We ran DFT-PBE on LiNiRhF6 (space group P42nm) and found that its crystal density is 4.55 g cm⁻³, its formation energy with respect to competing phases is -20 meV atom⁻¹ and its cohesive energy (E_coh) is 4.04 eV per atom.
We ran DFT-r2SCAN on PbPt7PdRu (space group I4/mmm) and found that its crystal density is 18.74 g cm⁻³, its formation energy with respect to competing phases is 26 meV atom⁻¹, its cohesive energy (E_coh) is 5.36 eV per atom and its DOS at the Fermi level is 0.89 per eV per atom.
When RbNiF3 (space group P63/mmc) is calculated with r2SCAN+U, the crystal density is 4.61 g cm⁻³ and the formation energy with respect to competing phases is 12 meV atom⁻¹. Experiment gives RbNiF3 (6H, P63/mmc) a density of 4.742 g/cm³ (single crystal, X-ray density, X-ray diffraction).
When AlLiH4 (space group P-42c) is calculated with DFT-r2SCAN, the crystal density is 0.74 g cm⁻³ and the cohesive energy (E_coh) is 2.58 eV per atom. Experimentally, AlLiH4 (P21/c) has a cohesive energy of 1472.7 kJ/mol (298 K). Experimentally, AlLiH4 (monoclinic, P21/c) has a density of 0.917 g/cm³.
When BeBON (space group R3m) is calculated with DFT-PBE, the crystal density is 3.21 g cm⁻³, the formation energy with respect to competing phases is 158 meV atom⁻¹ and the cohesive energy (E_coh) is 6.43 eV per atom.
When ThIr2B2 (space group Fddd) is calculated with DFT-r2SCAN, the crystal density is 14.03 g cm⁻³, the formation energy with respect to competing phases is -4 meV atom⁻¹, the cohesive energy (E_coh) is 7.33 eV per atom and the DOS at the Fermi level is 0.48 per eV per atom.
When VCuF7 (space group Imma) is calculated with r2SCAN+U, the crystal density is 3.23 g cm⁻³.
When Al2Bi2Na2O7 (space group P-3) is calculated with DFT-r2SCAN, the crystal density is 5.30 g cm⁻³, the formation energy with respect to competing phases is 43 meV atom⁻¹ and the cohesive energy (E_coh) is 4.78 eV per atom.